First-principles data

Within SevenNet-0 (machine-learned potential), Lu3PbS4 (space group Pm-3m) is found to have a V/N of 21.5 Å^3/atom.
Ga3Al2Sb3Bi2 (space group R3m) (-1% biaxial strain in the (0001) plane) was studied in PET-OMat-S (machine-learned potential), where its V/N equals 31.0 Å^3/atom.